| crystal | system | functional | remark | result |
|---|---|---|---|---|
| Si vacancy close to the Si(001)/SiO2 interface in model no. 3 | at a depth of 4.9 Å in the Si from interface 1, site bound to 4 Si, Fermi energy at the Si valence band edge, Si as reference state | HSE06 | one site in one model; a nearby site is lower; a lower state of another sort isn't counted; a broken-symmetry spin state; not checked against measurements | E_form(q = 0) 3.72 eV |
| tetragonal SrTiO3(001) with a TiO2 top layer, initially bare, after 0.8 HCl per nm² are adsorbed | A = 1.21 nm² per surface cell | r2SCAN+rVV10 | - | average Bader charge, before surface modification, on surface O atoms that receive 1 added H -1.25 e; q_O from Bader analysis, averaged over surface O with 1 bonded added H, after modification -1.30 e; mean length of the intact back bonds to Sr, Ti before the modification (surface O bonded to 1 H of the added atoms) 2.309 Å; mean length of the intact back bonds to Sr, Ti after the modification (surface O bonded to 1 H of the added atoms) 2.606 Å |
| interstitial O2 in an amorphous In–Ga–Zn oxide with atomic ratio In:Ga:Zn = 2:1:3 | at a site beside a void where it rests at charge 0 as a triplet O2 molecule, with O bonded to Zn at 2.36 Å, Zn at 2.43 Å, and O bonded to Zn at 2.20 Å | r2SCAN | a learned potential made the glass; not checked against measurements, and a related check on crystals missed; one site in one model; includes a lasting rearrangement of the glass | transition level ε(2-/-) measured down from the CBM 0.84 eV |
| a-TiSi2O6 | reaction Si-O + NH3 → Si-NH2 + H-O of one molecule with one Si-O bond, product of attack on a representative 1.63 Å Si–O bond, attacked Si initially coordinated by 4 O, leaving O by 2 Si at 126° to that bond | r2SCAN+rVV10 | a learned potential made the glass; other bonds change too | distance between the attacked Si and the leaving O 2.61 angstrom; distance between the attacked Si and the N of the molecule 1.76 angstrom; N(molecule)–H(transferred) distance 3.34 angstrom; r(leaving O···transferred H) 0.97 angstrom |